Formula, Symmetry, Case, Method, Average volume per atom [A^3/atom]
tetragonal Mo5Ge3, "I4/mcm, #140", treated as non-magnetic, r2SCAN meta-GGA, 15.0